Compound	Symmetry	Case	Functional	Result
ordered W$_{0.5}$Mo$_{0.5}$Pt	Pmm2	gold replacing platinum (Au$_\text{Pt}$) (site 1 of 2), with 25% gold	GGA-PBEsol	lattice parameter a 2.737 Å; unit cell dimension b 4.492 Å; lattice constant c 4.940 Å; mean distance between the dopant and its 12 nearest neighbours 2.787 Å; volume change per atom 1.512 %
CdHgI4	P-4m2	Te substituting for I (next to 2 Cd), 6.25% Te	PBE+D3(BJ)	lattice parameter a 4.386 Å; lattice constant c 12.39 Å; mean distance between the dopant and its 2 nearest neighbours 2.768 Å; volume change per atom -1.436 %